ZnSO4 [P-43n] by DFT-r2SCAN → theoretical least direct gap 5.46 eV
tetragonal calcium tetrahydroborate [P42/m, no. 84] by DFT-r2SCAN → theoretical least direct gap 5.81 eV
orthorhombic CsYCoSe3 [Cmcm, no. 63] by DFT-HSE06 → theoretical least direct gap 2.37 eV
rhombohedral LiAl2SbO6 [R-3, no. 148] by DFT-r2SCAN → theoretical least direct gap 3.94 eV
orthorhombic IrVO4 [Pnc2, no. 30] by DFT-HSE06 → theoretical least direct gap 0.84 eV
tetragonal Tl2PbSiTe4 [I-42m, no. 121] by DFT-HSE06 → theoretical least direct gap 1.18 eV
monoclinic LuSe2 [P21/c, no. 14] by DFT-HSE06 → theoretical least direct gap 1.61 eV
rock-salt CsF [Fm-3m] by r2SCANh → theoretical least direct gap 7.15 eV, density 4.67 g/cm³, energy above competing phases -355 meV/atom; vs experimental value: density = 4.64 g/cm³ (single crystal)
orthorhombic AuAsTe [Pca21, no. 29] by DFT-HSE06 → theoretical least direct gap 0.75 eV
orthorhombic CaGeF6 [Pna21, no. 33] by DFT-HSE06 → theoretical least direct gap 8.75 eV, density 3.25 g/cm³
hexagonal YRe3O12 [P63/m, no. 176] by DFT-HSE06 → theoretical least direct gap 5.67 eV, theoretical band gap with spin-orbit coupling 5.57 eV, density 5.05 g/cm³, energy above competing phases 13 meV/atom
Re2TeSe3 [P-1] by DFT-HSE06 → theoretical least direct gap 1.49 eV
orthorhombic OsInGa2 [Pmn21, no. 31] by DFT-HSE06 → theoretical least direct gap 1.39 eV
monoclinic Li2GaMoO4 [P2/c, no. 13] by r2SCAN+U → theoretical least direct gap 3.38 eV
orthorhombic lithium alanate [Pnc2, no. 30] by DFT-HSE06 → theoretical least direct gap 5.35 eV
tetragonal Cu4NiTiSe4 [I-4, no. 82] by DFT-HSE06 → theoretical least direct gap 1.39 eV